Calculated properties

RPBE//rev-vdW-DF2 predicts that HCOO on Ru(0001) in the presence of preadsorbed Cp (1.3 × 10¹⁴ cm⁻²) (1.59 nm² of surface per periodic cell) (remark: the same calculation in rev-vdW-DF2 missed its lab check on clean surfaces; the clean surface's cell may differ in width) has a ΔΔE_ads vs. clean surface (positive = weaker binding) of -0.05 eV.